Computed values

Ga2Al3PSb4 in R3m by PET-OMat-S (machine-learned potential) -> lowest optical phonon at the zone centre (negative if imaginary) 36.83 cm⁻¹
SrRh2B2N in I4/mmm, at 5 GPa by DFT (PBEsol) -> lowest optical phonon at the zone centre (negative if imaginary) 133.0 cm⁻¹